Calculated properties

We ran r²SCAN on Ba<sub>2</sub>CaCu<sub>2</sub>O<sub>6</sub> (space group I4/mmm, #139) and found that its theoretical band gap is 0.0 eV. We ran Boltzmann equation in r2SCAN on KRhO<sub>2</sub> (space group R-3m, #166) (temperature: 300, grain: 20) and found that its mean lattice thermal conductivity at 300 K by the Boltzmann equation in r2SCAN is 34.78 W/(m K), its lattice thermal conductivity in its worst direction at 300 K by the Boltzmann equation in r2SCAN is 11.74 W/(m K), its ratio of the best direction's lattice thermal conductivity to the worst's at 300 K by the Boltzmann equation in r2SCAN is 3.94, its mean width of the phonons, as a share of their frequency, at 300 K by the Boltzmann equation in r2SCAN is 0.5 %, its share of the lattice thermal conductivity that is tunnelling between modes at 300 K by the Boltzmann equation in r2SCAN is 0.0 % and its lattice thermal conductivity in r2SCAN at 300 K in grains of 20 nm is 11.6 W/(m K). We ran r²SCAN on Rb<sub>2</sub>ZnTe<sub>2</sub> (space group Pmmn, #59) and found that its electronic permittivity is 4.54. We ran r²SCAN on Lu<sub>4</sub>Pt<sub>3</sub>Si (space group Pmn2<sub>1</sub>, #31) and found that its root-mean-square Fermi velocity is 2.21 10⁵ m/s. When InAlSe<sub>3</sub> (space group R3m, #160) is calculated with G₀W₀@r2SCAN, the least direct gap by G0W0 from r2SCAN is 2.22 eV and the excess of the least direct gap over the band gap by G0W0 from r2SCAN is 0.02 eV. When Sn2SeI2 (space group P-3m1) is calculated with r2SCAN, of the electrons alone, at long wavelengths, the birefringence is 0.753 and the refractive index is 3.180. We ran GGA-PBE on Ca2AuBi (space group Fm-3m) and found that its volume is 28 Å³ per atom. When Pb<sub>2</sub>GaF<sub>7</sub> (space group Fm-3m, #225) is calculated with r²SCAN, the density is 6.96 g/cm³, the energy above competing phases is 566 meV/atom and the cohesive energy is 3.62 eV/atom.